| formula | case | functional | remark | result |
|---|---|---|---|---|
| Al2O3/4H-SiC(0001) interface | O vacancy (charge 0; 2.9 Å into the amorphous Al2O3 from the interface at the Si face (0001) of 4H-SiC; nearest its centre are Al at 1.6 Å, Al at 1.7 Å and Al at 2.2 Å) in a stack | PBEsol on HSE06 geometries | atoms' shifts narrowly missed their lab check; one small model of the interface | defect-induced initial-state Al 2p core-level shift for one atom 1.6 Å from the defect center -0.31 eV; defect-induced initial-state Al 2p core-level shift for one atom 1.7 Å from the defect center 0.09 eV; defect-induced initial-state Al 2p core-level shift for one atom 2.2 Å from the defect center 0.03 eV; defect-induced initial-state O 1s core-level shift for one atom 2.3 Å from the defect center 0.35 eV; defect-induced initial-state O 1s core-level shift for one atom 2.5 Å from the defect center -0.05 eV; defect-induced initial-state Al 2p core-level shift for one atom 2.6 Å from the defect center -0.27 eV |
| a-Al2O3/β-Ga2O3(-201) | O vacancy (charge +1; spin moment 1 μB; 4.4 Å into the amorphous Al2O3 from the interface; nearest its centre are Al at 1.9 Å, Al at 2.0 Å and Al at 2.1 Å) in a stack | PBEsol on HSE06 geometries | atoms' shifts narrowly missed their lab check; one small model of the interface; the glass has partly ordered | defect-induced initial-state Al 2p core-level shift for one atom 1.9 Å from the defect center 0.92 eV; defect-induced initial-state Al 2p core-level shift for one atom 2.0 Å from the defect center 0.76 eV; defect-induced initial-state Al 2p core-level shift for one atom 2.1 Å from the defect center 0.70 eV; defect-induced chemical shift of the oxygen 1s binding energy (initial state, one atom, lower-valued of 2 environments at 2.3 Å from the defect centre) 1.04 eV; initial-state contribution to the defect-induced O 1s binding-energy shift ΔE_B of an individual atom 2.3 Å from the defect center (algebraically higher of 2 distinct shifts at that distance) 1.16 eV; defect-induced chemical shift of the oxygen 1s binding energy (initial state, one atom, lower-valued of 2 environments at 2.5 Å from the defect centre) 0.61 eV |